Calculated properties

We ran r2SCAN+U, with HSE06's ε∞ on alpha-CoV2O6 [C2/m] and found that its highest Γ-point phonon frequency including LO–TO splitting is 987 1/cm and its static birefringence is 1.234.
When HgCd2SeS2 [Cmc21] is calculated with r2SCAN+rVV10, the heat of formation is -0.6 eV per atom.